Computed values

amorphous Al2O3 on amorphous In3GaZn2O8, O vacancy (charge 0; 5.2 Å into the amorphous Al2O3 from the interface; nearest its centre are Al at 1.6 Å, Al at 2.0 Å and Al at 2.1 Å) in a stack | PBEsol on HSE06 geometries (remark: atoms' shifts narrowly missed their lab check; one small model of the interface) | change in initial-state Al 2p binding energy caused by the defect at one atom 1.6 Å from its centre -0.05 eV | change in initial-state Al 2p binding energy caused by the defect at one atom 2.0 Å from its centre 0.08 eV | initial-state contribution to the defect-induced Al 2p binding-energy shift ΔE<sub>B</sub> of an individual atom 2.1 Å from the defect center (algebraically lower of 2 distinct shifts at that distance) 0.14 eV | initial-state ΔBE(Al 2p) due to the defect (single atom, higher ΔBE of 2 site types 2.1 Å from defect center) 0.20 eV | change in O 1s binding energy on introducing the defect (initial-state model, 2-atom average at 2.5 Å from the defect centre) 0.38 eV | initial-state contribution to the defect-induced O 1s binding-energy shift ΔE<sub>B</sub> of an individual atom 2.7 Å from the defect center (algebraically lower of 2 distinct shifts at that distance) 0.03 eV
amorphous ZrO<sub>2</sub>/amorphous Al<sub>2</sub>O<sub>3</sub> heterostructure, O vacancy (charge -1; spin moment 1 μB; 1.9 Å into the amorphous ZrO2 from the interface; nearest its centre are Zr at 2.1 Å, Zr at 2.2 Å and O at 2.3 Å) in a stack | PBEsol on HSE06 geometries (remark: atoms' shifts narrowly missed their lab check; one small model of the interface) | change in initial-state Al 2p binding energy caused by the defect at one atom 3.6 Å from its centre -0.09 eV | change in initial-state O 1s binding energy caused by the defect at one atom 3.6 Å from its centre -0.16 eV | change in initial-state O 1s binding energy caused by the defect at one atom 3.7 Å from its centre -0.06 eV | change in initial-state Zr 3d binding energy caused by the defect at one atom 3.9 Å from its centre -0.28 eV